First-principles data

PET-OMat-S (machine-learned potential) run on Ba4CuAgAu2O8 (I4/mmm), at 2.5 GPa finished: volume = 18 A^3/atom
HISS run on Ge13SiC2 (Cm), -1% uniaxial strain along [001] finished: volume = 19 A^3/atom